First-principles data

(100) CdGeK2Se4 surface in I-42m, 11.9 Å film by HSE06 hybrid DFT => electron affinity χ 3.33 eV
(101) Al4Co2Cu surface in I4/mmm, 11.0 Å film by DFT (PBEsol) => surface energy γ 1.89 J m⁻²
(001) Co2Ni surface in I4_1/amd, 10.3 Å film by BEEF-vdW => magnetic moment per atom 1.37 μB per atom
CdHg2S3 in Cmc2_1 by SCAN0 => computed electronic band gap 1.67 eV
(110) AgInY4 surface in P4/mmm, 5.0 Å film by DFT-LDA (remark: doubtful: it includes the strain energy of another functional's geometry) => surface energy γ 1.16 J m⁻²
(001) AlSn4 surface in Ccce, 13.2 Å film by DFT (PBEsol) => surface energy γ 0.55 J m⁻²
IrMoNbZr in F-43m, neutral vacancy on the Mo sublattice (V_Mo), 32-atom cell by r2SCAN meta-GGA => average outward movement of the atoms coordinating the defect site -0.042 Å, greatest distance moved by any host atom 0.107 Å
yttrium hexaboride in Pm-3m, Y-site Cr (Cr_Y), 1 in 4 by r2SCAN meta-GGA => unit-cell edge length a 4.106 Å, per-atom volume change ΔV/V0 1.147 %